First-principles data

| Compound | Symmetry | System | Method | Remark | Energy of formation [eV] |
|---|---|---|---|---|---|
| Zn2CaSi2 | Imm2 | neutral vacancy on the Si sublattice (4-fold site), 25-atom cell, chemical potentials of the pure elements | PET-OMAD-S (machine-learned potential) | - | 0.54 |
| PbCaTe2 | P4/mmm | neutral Pb antisite on the Ca site, 32-atom cell, chemical potentials of the pure elements | GGA-PBE | doubtful | 2.53 |
| Y2ScAlO6 | R-3 | neutral Al vacancy, 40-atom cell, from the pure elements | GGA-PBEsol | - | 12.21 |
| Al5PAs4 | R3m | neutral native P interstitial, 30-atom cell, chemical potentials of the pure elements | MACE-MPA-0+D3(BJ) (machine-learned potential) | - | 2.33 |
| AgCu4Al5 | Cm | neutral Cu vacancy (next to 2 Ag, 7 Al and 3 Cu), 30-atom cell, from the pure elements | PET-OMAD-S (machine-learned potential) | - | 0.82 |
| PtIrGeSi | Pmc2_1 | neutral Ir antisite on the Si site, 32-atom cell, chemical potentials of the pure elements | GGA-PBEsol | - | 3.89 |
| beta-Si3N4 | P63/m | neutral N vacancy (site 1 of 2), 42-atom cell, Si-rich | GGA-PBEsol | - | 3.62 |
| hafnium(IV) selenide (HfSe2) | - | neutral vacancy on the Se sublattice in a sheet, 36-atom supercell at +1% equibiaxial in-plane strain, hafnium-rich environment | GGA-PBE | doubtful: it includes the strain energy of another functional's geometry | 1.19 |
| Ga2In3P3As2 | Imm2 | neutral Ga antisite on the P site (site 2 of 3), 30-atom cell, chemical potentials of the pure elements | GGA-PBEsol | doubtful: it includes the strain energy of another functional's geometry | 2.27 |
| NbTaLi2O6 | R3 | neutral vacancy on the O sublattice (site 2 of 2), 40-atom cell, chemical potentials of the pure elements | WC | doubtful: it includes the strain energy of another functional's geometry | 6.42 |
| Al2PAs | P3m1 | neutral As antisite on the Al site (next to 1 As and 3 P), 32-atom cell, chemical potentials of the pure elements | GGA-PBE | - | 2.33 |
| cubic strontium titanium oxide | - | neutral vacancy on the Sr sublattice, 40-atom cell, chemical potentials of the pure elements | GGA-PBE | - | 8.29 |
| MgRuSn4 | I4/mcm | neutral Mg vacancy, 24-atom cell, from the pure elements | GGA-PBEsol | - | 0.79 |
| monoclinic hafnium dioxide | P2_1/c | neutral native Hf interstitial, 24-atom host supercell, O-rich regime | WC | doubtful: it includes the strain energy of another functional's geometry | 15.92 |
| carborundum (SiC) | R3m | neutral Li interstitial, +2% biaxial (111) strain, 54-atom supercell, C-rich conditions | PBE+D3(BJ) | doubtful: it includes the strain energy of another functional's geometry | 1.14 |
| Cd3SeTe2 | P3m1 | neutral Cd antisite on the Se site, 24-atom cell, chemical potentials of the pure elements | revPBE | doubtful: it includes the strain energy of another functional's geometry | 2.83 |
| matlockite-type CaFBr | - | neutral vacancy on the Br sublattice, 24-atom cell, chemical potentials of the pure elements | PBEsol+D3 | doubtful: it includes the strain energy of another functional's geometry | 5.20 |
| NiAs-type CuSn | - | neutral O interstitial, 32-atom host supercell, Cu-rich regime | MACE-MPA-0 (machine-learned potential) | - | -0.92 |
| GeBiSbTe4 | - | neutral Bi antisite on the Te site (next to 3 Bi) in a sheet, 28-atom cell, chemical potentials of the pure elements | GGA-PBE | doubtful: it includes the strain energy of another functional's geometry | 0.77 |
| Ti2AlN | P63/mmc | neutral Ti vacancy, 32-atom cell, from the pure elements | GGA-PBEsol | - | 3.88 |
| LiC | Immm | neutral Li-on-C antisite, 32-atom cell, C-rich | DFT-LDA | doubtful: it includes the strain energy of another functional's geometry | 2.83 |
| Hf2ZrS4Te2 | - | neutral Te-on-Hf antisite in a sheet, 36-atom cell, from the pure elements | SevenNet-0 (machine-learned potential) | - | 4.42 |
| Al2AsSb | P3m1 | neutral vacancy on the Al sublattice (next to 1 As and 3 Sb), 36-atom cell, chemical potentials of the pure elements | SevenNet-0+D3(BJ) (machine-learned potential) | - | 1.05 |
| GeSi15 | Amm2 | neutral vacancy on the Si sublattice (site 4 of 8), 32-atom host supercell, Ge-rich regime | AM05 | doubtful: it includes the strain energy of another functional's geometry | 3.45 |
| ZrSi4GeN8 | I-4 | neutral vacancy on the N sublattice (next to 2 Si), 28-atom cell, chemical potentials of the pure elements | GGA-PBE | - | 2.95 |
| CdPb2S2Se | P3m1 | neutral vacancy on the S sublattice (next to 3 Cd and 3 Pb), 24-atom cell, chemical potentials of the pure elements | GGA-PBE | - | 2.18 |
| Be2Li2GeS | P4mm | neutral Be antisite on the Ge site, 24-atom cell, chemical potentials of the pure elements | PBE+D3(BJ) | doubtful: it includes the strain energy of another functional's geometry | 2.31 |
| 1T-LiTiS2 | P-3m1 | neutral Li-on-Ti antisite, 36-atom cell, from the pure elements | GGA-PBEsol | - | 1.35 |
| MoWSe4 | Pmmn | neutral Mo antisite on the W site, 24-atom cell, chemical potentials of the pure elements | PET-OMat-S (machine-learned potential) | doubtful: it includes the strain energy of another functional's geometry | -0.40 |
| TiHf3C2N2 | R3m | neutral vacancy on the Hf sublattice (site 1 of 3), 32-atom cell, chemical potentials of the pure elements | r²SCAN | - | 5.68 |
| GeSi5C6 | P3m1 | neutral Ge antisite on the Si site (site 4 of 5), 48-atom cell, chemical potentials of the pure elements | PBE+D3 | doubtful: it includes the strain energy of another functional's geometry | 1.44 |
| fluorite-type nickel disilicide | - | neutral Ni antisite on the Si site, 24-atom host supercell, Ni-rich regime | rSCAN | doubtful: it includes the strain energy of another functional's geometry | -0.90 |